## Fe7Ni2 in P-3m1, #164, interstitial Ne
DFT-r2SCAN results
change in cell volume induced by one extra neon atom: 19.7 Å³
Δμ_tot of the cell upon incorporation of a single Ne atom: 0.10 μ_B